Formula & Space group & System & Functional & Result \\
\hline
HfPdIn intermetallic & P-62m, No. 189 & (10-10)-oriented surface, film thickness 6.6 Å & r²SCAN+SOC & work function 4.23 eV \\
strontium tin hafnium oxide SrSnHf$_{2}$O$_{6}$ & R3, No. 146 & neutral vacant O site (VO) (next to 2 Hf and 1 Sn), 30-atom supercell & r2SCAN & calculated HOMO-LUMO gap 1.329 eV \\